Calculated properties

Calculations on the decomposition of surface-bound AlHCl₂ to surface-bound AlCl₂ and hydrogen adatom on Ir(111) with optB88-vdW//rev-vdW-DF2 (remark: the same calculation in rev-vdW-DF2 missed its lab check; a bond is so stretched that an adsorbate may be little more than its pieces) yield an activation barrier relative to the adsorbed reactant of 0.20 eV.
With optB88-vdW//rev-vdW-DF2, we obtain for the reaction BHOC(CF3)(CHC(CF3)(O))* → hfac* + BH* on Ru(0001) (hfac: hexafluoroacetylacetonate) (remark: the same calculation in rev-vdW-DF2 missed its lab check) an activation barrier relative to the adsorbed reactant of 1.13 eV.
With rev-vdW-DF2, we obtain for the surface reaction SiOC(CH₃)(CHC(CH₃)(O))(ads) → acac(ads) + Si(ads) on Mo(111) (acac: acetylacetonate) (remark: this method missed its lab check; the barrier may be too low, as DFT didn't follow the whole path) an activation barrier relative to the adsorbed reactant of 0.47 eV.
With optB88-vdW//rev-vdW-DF2, we obtain for the reaction Rh(MeCp)(chd)* → Rh(MeCp)* + chd* on Rh(211) (chd: 1,3-cyclohexadiene) (remark: the same calculation in rev-vdW-DF2 missed its lab check; DFT didn't follow the whole path) an activation barrier relative to the adsorbed reactant of 0.06 eV and an energy of the activated complex relative to the reactant in the gas phase of -3.01 eV.